Computed values

| Formula | Space group | Theory | Result | experiment |
|---|---|---|---|---|
| cubic zirconium orthosilicate | No. 216 | PBE | G_VRH 20.22 GPa; E_Hill 56.94 GPa; C11 120.7 GPa; C12 93.95 GPa; C44 26.70 GPa | ZrSiO4 (zircon, I41/amd): shear modulus 108.92 GPa (single crystal, 298 K, Hill average from single-crystal elastic constants, ultrasonic pulse), Young's modulus 210 GPa (ceramic, sintered, 5-15% porosity) |
| Ge | P43212 | GFN1-xTB (tight binding) | G_VRH 37.95 GPa; E_Hill 93.66 GPa; C11 134.0 GPa; C12 35.02 GPa; C13 32.44 GPa | Ge (Fd-3m): shear modulus 54.5 GPa (isotropic aggregate from single-crystal elastic constants), Young's modulus 133 GPa (single crystal, 298 K, whisker, along its axis) |